crystal; symmetry; functional; number of 3d electrons per vanadium atom in filled states; barycentre of the filled part of the V 3d band referenced to the Fermi energy [eV]; number of 3d electrons per iron atom in filled states; barycentre of the filled part of the Fe 3d band referenced to the Fermi energy [eV]; number of 4d electrons per palladium atom in filled states; barycentre of the filled part of the Pd 4d band referenced to the Fermi energy [eV]
Pd5Fe2V; Pbam, orthorhombic; r²SCAN; 3.8; -1.99; 6.4; -3.79; 9.3; -3.36